DFT results

parallel bilayer of SnS2 on H-MoTe2 midway between AbA BcA and AbA CaB stacking, stacking written from the bottom layer up, anion sites capitalized, lattice mismatch fully accommodated by strain; rev-vdW-DF2 in Quantum ESPRESSO on VASP's geometries (remark: not checked against measurements; rough, as the gap is nearly or fully closed; sensitive to the choice of valence shells); energy relative to AbA BcA stacking 31.54 meV per unit cell
a bilayer of PtSSe (S-Pt-Se from the bottom) on H-MoTe2 with its upper layer shifted 5/6 of the cell's long diagonal from AbA AbC stacking, sites lettered from the bottom, anions in capitals, strained to a common lattice, AbA BcA is at 1/3; r2SCAN+rVV10 (remark: not checked against measurements); energy relative to AbA BcA stacking 76.78 meV per unit cell; interlayer spacing between the facing atomic planes 3.651 Å; electrostatic potential step (vacuum above minus below) 515.0 mV
parallel bilayer of CdI2-type ZnCl2 on H-MoTe2 in AbA AbC stacking, stacking written from the bottom layer up, anion sites capitalized, lattice mismatch fully accommodated by strain; optB86b-vdW (remark: not checked against measurements; sensitive to the choice of valence shells); energy relative to AbA BcA stacking 55.33 meV per unit cell; interlayer spacing between the facing atomic planes 3.883 Å
parallel bilayer of ZrS2 on H-MoTe2 in AbA CaB stacking, stacking written from the bottom layer up, anion sites capitalized, lattice mismatch fully accommodated by strain; r2SCAN+rVV10 (remark: not checked against measurements; rough, as the gap is nearly or fully closed); energy relative to AbA BcA stacking 29.00 meV per unit cell; interlayer spacing between the facing atomic planes 3.387 Å; electrostatic potential step (vacuum above minus below) -259.3 mV; interlayer shear mode of rigid layers 10.5 cm-1; interlayer breathing mode of rigid layers 30.3 cm-1; electron transfer from the lower layer to the upper 7.99 ×10¹² cm⁻²
parallel bilayer of HfS2 on H-MoTe2 in AbA AbC stacking, stacking written from the bottom layer up, anion sites capitalized, lattice mismatch fully accommodated by strain; r2SCAN+rVV10 (remark: not checked against measurements; rough, as the gap is nearly or fully closed); energy relative to AbA BcA stacking 78.01 meV per unit cell; interlayer spacing between the facing atomic planes 3.851 Å; electrostatic potential step (vacuum above minus below) -233.7 mV